Calculated properties

1. a free-standing (011) film of 8 cation layers cut from polar orthorhombic (Pca21) ZrO2, polar axis c, with 1 H2O taken up on each face per 38 Å² cell: PBEsol on r²SCAN+rVV10 geometries (remark: the same calculation in r2SCAN+rVV10 missed its lab check; includes the effect of the field from its faces' net charge; the bare film is only metastable; it may have no barrier to the lower form; only metastable) energy change from the bare film (per H2O taken up, negative if favorable) -1.722 eV
2. unsupported 5-cation-layer Hf<sub>0.5</sub>Zr<sub>0.5</sub>O<sub>2</sub> (101) slab cleaved from the tetragonal P42/nmc phase, hkl relative to a 3.6 Å × 3.6 Å × 5.2 Å cell, alternating Hf and Zr cation planes, each surface covered with 5 H<sub>2</sub>O per 45 Å² cell: PBEsol on r²SCAN+rVV10 geometries (remark: the same calculation in r2SCAN+rVV10 missed its lab check; the bare film is only metastable; it may have no barrier to the lower form; only metastable) energy change from the bare film (per H2O taken up, negative if favorable) -1.030 eV
3. unsupported 5-cation-layer HfO<sub>2</sub> (101) slab cleaved from the tetragonal P42/nmc phase, indices based on a 3.6 × 3.6 × 5.2 Å unit cell, F substituted for 4 O per 45 Å² on each face, 2 F per O removed: LDA on r²SCAN+rVV10 geometries (remark: not checked against measurements; the bare film is only metastable; it may have no barrier to the lower form; only metastable) energy change from the bare film (per O replaced by 2 F, taking up HF and giving off H2O, negative if favorable) -1.782 eV